DFT results

Q: What does r²SCAN give for ReFe₂N₃ (space group #187)?
A: The average volume per atom is 9.5 Å³/atom.

Q: What does r2SCAN+rVV10 give for CsLiAu2S2 (space group Cmme)?
A: The average volume per atom is 24.3 Å³/atom.